First-principles data

We ran DFT-LDA on CoPt2Cu3 (Pmmm) (+1.5% biaxial strain in the (001) plane, other dimensions held) and found that its density of states within about 0.2 eV of the Fermi level is 0.746 states/eV per atom, its spin polarisation near the Fermi level is -46.14 %, its largest spin moment on one atom is 1.809 μB, its orbital moment of the most magnetic element is 0.017 μB, its energy relative to the unstrained cell is 8.617 meV/atom and its mean in-plane stress, positive in tension is 7.199 GPa.
When Zr4HfCrN6 (C2/m) is calculated with PET-OMat-S (machine-learned potential), the formation energy is -1.36 eV/atom.